DFT results

Ga4 La2 Lu1 Zr3 (C222); DFT-LDA (remark: doubtful: it includes the strain energy of another functional's geometry); LaLu2Ga2–LaZr2Ga2 mixing energy (I4/mmm endmembers as reference) 19.57 meV/atom